Computed values

Formula	System	Functional	Remark	¹⁴N nuclear quadrupole coupling constant [MHz]	Spin-up minus spin-down electron count in the atom's Voronoi cell [electrons]
beta-silicon nitride	substitutional P on the Si site, charge -2, spin 1/2, about C1 symmetry, nucleus: N with 3 Si at 1.72 to 1.75 Å, 3.04 Å from the atom with the most spin	r²SCAN on HSE06 geometries	this charge is never the stable one	-2.45	0.043
wurtzite gallium nitride	substitutional Mn on the Ga site, charge -1, spin 5/2, about C3v symmetry, nucleus: N with 4 Ga at 1.95 to 1.96 Å, 3.23 Å from the atom with the most spin	r²SCAN on HSE06 geometries	-	0.05	0.009
wurtzite aluminum nitride	substitutional Cl on the N site, charge +1, spin 1/2, about Cs symmetry, nucleus: N with 4 Al at 1.85 to 1.90 Å, 3.21 Å from the atom with the most spin	r²SCAN on HSE06 geometries	-	-0.23	0.063